First-principles data

| Compound | Space group | Method | Shear modulus [GPa] | Young's modulus [GPa] | Poisson ratio | Density [g/cm³] | Hydrostatic bulk modulus [GPa] | Universal anisotropy index |
|---|---|---|---|---|---|---|---|---|
| K2Be(SO4)2·2H2O | P2_1/c, no. 14 | DFT-r2SCAN | 14.0 | 36.4 | 0.30 | 2.25 | 29.9 | 0.88 |